Calculated properties

1. CaB₂GeO₆ (No. 148): r2SCAN calculated energy gap 5.50 eV
2. CsKTe (R-3m): WC calculated energy gap 1.98 eV
3. potassium thiotellurite (K₂TeS₃) (No. 9): HISS calculated energy gap 3.52 eV
4. Sc₂RuAgC (No. 123): HISS calculated energy gap 0.00 eV
5. SrInSiH (P3m1): GW (G0W0 from HSE06) calculated energy gap 1.14 eV
6. Mg₂Cd₂S₃Se (No. 160): HSE06 calculated energy gap 2.26 eV
7. AlP₂ (No. 191): HSE06 calculated energy gap 0.00 eV
8. cobalt monoboride (CoB) (No. 62), (010) in-plane biaxial strain of -1.5%: PBEsol calculated energy gap 0.00 eV [lab value: unstrained CoB (Pnma): band gap 0 eV (a metal, no gap)]
9. Sr₂In₃Sn (No. 8): HSE06 calculated energy gap 0.00 eV
10. gamma-magnesium orthosilicate: HSE06 calculated energy gap 6.98 eV [lab value: Mg2SiO4 (forsterite, olivine, Pnma): band gap 8.8 eV (approximate)]
11. K₂Li₂ZrTe₄ (No. 21): B1WC calculated energy gap 2.32 eV
12. Mg2CoSn (P63/mmc), +1% uniaxial strain along [11-20]: HSE06 calculated energy gap 0.00 eV